First-principles data

Compound, Space group, Case, Theory, Remark, Result
Pb3SnO4, Pm, -2% biaxial strain in the (001) plane, LDA, -, ΔE vs. the undeformed cell 6.272 meV/atom; avg. in-plane stress (+ = tension) -2.962 GPa
BPO4, "P1, triclinic", -3% biaxial strain in the (001) plane, PET-MAD-S 1.6 (machine-learned potential), -, ΔE vs. the undeformed cell 9.903 meV/atom; avg. in-plane stress (+ = tension) -5.619 GPa
ordered W0.5Mo0.5Al5, "P312, trigonal", +1% biaxial strain in the (0001) plane, EAM (force field), -, ΔE vs. the undeformed cell 1.275 meV/atom; avg. in-plane stress (+ = tension) 1.120 GPa
half-Heusler TiPtSn, F-43m, -1.5% biaxial strain in the (001) plane, GGA-PBE, -, ΔE vs. the undeformed cell 5.872 meV/atom; avg. in-plane stress (+ = tension) -2.874 GPa
ZnTiIr2, Fm-3m, -2.4% biaxial strain in the (111) plane, r²SCAN, -, ΔE vs. the undeformed cell 26.15 meV/atom; avg. in-plane stress (+ = tension) -12.85 GPa
h-BN, -, +1.2% biaxial strain in the (0001) plane, LDA, -, ΔE vs. the undeformed cell 8.867 meV/atom; avg. in-plane stress (+ = tension) 13.51 GPa
SnMo3S8, "P-6m2, hexagonal", "+1% biaxial strain in the (0001) plane, other dimensions held", r²SCAN+D3(BJ), -, ΔE vs. the undeformed cell 2.958 meV/atom; avg. in-plane stress (+ = tension) 2.653 GPa
CdZnW2O8, P2, +3% uniaxial strain along [010], PET-OMat-S (machine-learned potential), -, ΔE vs. the undeformed cell 3.043 meV/atom; stress along the uniaxial loading direction (positive for tension) 2.384 GPa
SnSi3, P3m1, -1.6% uniaxial strain along [11-20], LDA, -, ΔE vs. the undeformed cell 2.231 meV/atom; stress along the uniaxial loading direction (positive for tension) -2.066 GPa
InP, -, +1% biaxial strain in the (001) plane, GGA-PBE, -, ΔE vs. the undeformed cell 1.361 meV/atom; avg. in-plane stress (+ = tension) 0.817 GPa
hcp Ir, -, "-3% biaxial strain in the (0001) plane, other dimensions held", MEAM (force field), -, ΔE vs. the undeformed cell 83.88 meV/atom; avg. in-plane stress (+ = tension) -34.59 GPa
ordered Sc0.4In0.2Al0.4N, "I4/mmm, tetragonal", -1% uniaxial strain along [001], MACE-MPA-0+D3(BJ) (machine-learned potential), -, ΔE vs. the undeformed cell 1.128 meV/atom; stress along the uniaxial loading direction (positive for tension) -3.514 GPa
Cd3Zn3Se2Te4, P3m1, +1% uniaxial strain along [1-100], Stillinger-Weber (force field), -, ΔE vs. the undeformed cell 0.546 meV/atom; stress along the uniaxial loading direction (positive for tension) 0.610 GPa
CaF2-type CoSi2, -, -0.8% biaxial strain in the (110) plane, PET-MAD-S 1.6 (machine-learned potential), -, ΔE vs. the undeformed cell 1.530 meV/atom; avg. in-plane stress (+ = tension) -2.456 GPa
ZnGaInO4, "R3m, rhombohedral", +1.6% biaxial strain in the (0001) plane, PET-OMAD-S (machine-learned potential), -, ΔE vs. the undeformed cell 4.727 meV/atom; avg. in-plane stress (+ = tension) 3.921 GPa
TiMgGeO5, "Amm2, orthorhombic", +1.2% biaxial strain in the (010) plane, rigid-ion Morse (force field), -, ΔE vs. the undeformed cell 2.122 meV/atom; avg. in-plane stress (+ = tension) 2.494 GPa
AgNi4Pt2Fe5, "Pmm2, orthorhombic", +2.25% shear strain between [010] and [001], MACE-MPA-0 (machine-learned potential), -, ΔE vs. the undeformed cell 2.255 meV/atom; shearing stress (τ) 2.499 GPa
ordered Cd0.25Hg0.25Zn0.5Se, "P3m1, trigonal", "+2% biaxial strain in the (11-20) plane, other dimensions held", Stillinger-Weber (force field), -, ΔE vs. the undeformed cell 8.299 meV/atom; avg. in-plane stress (+ = tension) 2.575 GPa
NiFeB2, "Pmn21, orthorhombic", +2.25% shear strain between [001] and [010], PET-MAD-S 1.6 (machine-learned potential), -, ΔE vs. the undeformed cell 1.345 meV/atom; shearing stress (τ) 2.571 GPa
L12 Ni3Mn, -, -1.5% biaxial strain in the (001) plane, MEAM (force field), -, ΔE vs. the undeformed cell 3.501 meV/atom; avg. in-plane stress (+ = tension) -3.398 GPa
27R-SiC, R3m, +1.5% uniaxial strain along [1-100], PET-OMAD-S (machine-learned potential), -, ΔE vs. the undeformed cell 3.114 meV/atom; stress along the uniaxial loading direction (positive for tension) 6.477 GPa
ZnLi6O4, "P42/nmc, tetragonal", +0.5% biaxial strain in the (001) plane, GGA-PBE, -, ΔE vs. the undeformed cell 0.153 meV/atom; avg. in-plane stress (+ = tension) 0.985 GPa
ordered GeSe0.5Te0.5, "Cm, monoclinic", +0.75% uniaxial strain along [010], GGA-PBEsol, -, ΔE vs. the undeformed cell 0.291 meV/atom; stress along the uniaxial loading direction (positive for tension) 0.607 GPa
Bi4Pb7Se13, "C2/m, monoclinic", +0.5% uniaxial strain along [100], PET-OMAD-S (machine-learned potential), -, ΔE vs. the undeformed cell 0.075 meV/atom; stress along the uniaxial loading direction (positive for tension) 0.167 GPa
NbBiLi2O6, "R3, rhombohedral", -1% biaxial strain in the (10-10) plane, MACE-MPA-0+D3(BJ) (machine-learned potential), -, ΔE vs. the undeformed cell 1.552 meV/atom; avg. in-plane stress (+ = tension) -2.223 GPa
chalcopyrite InCuSe2, -, "+2.4% biaxial strain in the (100) plane, other dimensions held", LDA, -, ΔE vs. the undeformed cell 11.61 meV/atom; avg. in-plane stress (+ = tension) 3.056 GPa
GaAlAsSb, P3m1, +2% biaxial strain in the (0001) plane, LDA, -, ΔE vs. the undeformed cell 8.864 meV/atom; avg. in-plane stress (+ = tension) 2.772 GPa
ordered InSb0.5As0.5, "P-4m2, tetragonal", -1.5% uniaxial strain along [001], GGA-PBE, -, ΔE vs. the undeformed cell 0.869 meV/atom; stress along the uniaxial loading direction (positive for tension) -0.517 GPa
MnCdSeTe, "Cm, monoclinic", +1.5% uniaxial strain along [100], SevenNet-l3i5 (machine-learned potential), -, ΔE vs. the undeformed cell 0.701 meV/atom; stress along the uniaxial loading direction (positive for tension) 0.491 GPa
WCo2Ni2Si7, R3m, -0.5% biaxial strain in the (0001) plane, GFN1-xTB (tight binding), doubtful: it relaxed to a cell whose proportions differ from the given one's by over 8%, ΔE vs. the undeformed cell 0.392 meV/atom; avg. in-plane stress (+ = tension) -0.920 GPa
Li2SrTa2O7, I4/mmm, -1.5% uniaxial strain along [001], PET-OMAD-S+D3(BJ) (machine-learned potential), -, ΔE vs. the undeformed cell 0.561 meV/atom; stress along the uniaxial loading direction (positive for tension) -1.080 GPa
LaRbF4, "R-3m, rhombohedral", +1.6% biaxial strain in the (0001) plane, MACE-MPA-0+D3(BJ) (machine-learned potential), -, ΔE vs. the undeformed cell 3.433 meV/atom; avg. in-plane stress (+ = tension) 1.726 GPa